Simulation summary

* bare Ru(0001), tetrakis(dimethylamido)hafnium adsorbed on a full inhibitor layer of 1,2-ethanedithiol (bound by ethanedithiol → C2H5S2* + ½ H2; 3.2 per nm²), less one molecule per cell,, 1.57 nm² cell: transition-state theory on r2SCAN+rVV10 (remark: not checked against measurements; with estimated vibrations) Arrhenius activation energy of molecular desorption (250 °C) 1.02 eV, log10 of the prefactor of molecular desorption in s⁻¹ (250 °C) 19.1, log10 of the rate constant of molecular desorption in s⁻¹ (150 °C) 6.9, log10 of the rate constant of molecular desorption in s⁻¹ (250 °C) 9.2, log10 of the rate constant of molecular desorption in s⁻¹ (350 °C) 10.8